Calculated properties

Formula & Symmetry & Case & Functional & Remark & Result \\
\hline
Heusler TiCo2Al (1 1 0) surface & - & film 8.1 angstroms in thickness & DFT (LDA) & - & magnetic moment 0.00 Bohr magnetons per atom \\
Al2B4PAs5 & Cm, No. 8 & Sb substituting for As (Sb_As) (site 3 of 5), 1/15 substitution & DFT (r2SCAN) & - & unit-cell parameter a 13.14 Å; unit-cell edge length b 3.553 Å; unit-cell parameter c 8.767 Å; average distance from the dopant site to its 4 nearest neighbors 2.247 Å; volume change per atom 1.635 % \\
K3TiNb2O9 & P-3m1, No. 164 & neutral antisite Nb on the K sublattice (Nb_K) (site 2 of 2), 30-atom supercell, elemental reference states & MACE-MPA-0 (machine-learned potential) & - & defect formation energy -1.85 eV \\
TiNiSi4 & C2/m, No. 12 & neutral antisite Ni on the Ti sublattice (Ni_Ti), 36-atom supercell, elemental reference states & SevenNet-l3i5 (machine-learned potential) & - & defect formation energy 0.97 eV \\
Rb2CrF5 & P4/mmm, No. 123 & neutral F vacancy defect (v_F) (5-fold site), supercell size: 32 atoms & WC & - & net spin magnetic moment per cell 1 μB; largest local spin magnetic moment μ_spin 3.519 μB \\
TiMnRhSn & F-43m, No. 216 & - & DFT-PBEsol & - & unit-cell parameter a 6.137 Å \\
VTaGe & P-62m & - & rSCAN & - & magnetic moment 0.42 Bohr magnetons per atom \\
VSe2 & P63/mmc, No. 194 & - & r²SCAN+D3(BJ) & - & formation energy -0.83 eV/atom \\
Ti2W & P-3m1, No. 164 & neutral antisite Ti on the W sublattice (Ti_W), supercell size: 27 atoms & r²SCAN+SOC & - & near-Fermi-level density of states (DOS, window half-width ≈ 0.4 eV) 1.333 states/eV per atom \\
ZrO2 & - & (110)-oriented film, around 7 angstroms thick, outermost zirconium swapped out for hafnium & HSE06@PBE & - & computed bandgap energy 5.25 eV \\
Ag2MnCr2S6 & C2/m, No. 12 & - & DFT-PBEsol & without LO-TO splitting & maximum zone-center phonon frequency (no LO-TO splitting) 392 cm-1 \\
Ta2MoS5Se & Cm, No. 8 & two-dimensional crystal, 2 layers thick & r²SCAN+rVV10 & doubtful & work function 6.01 eV \\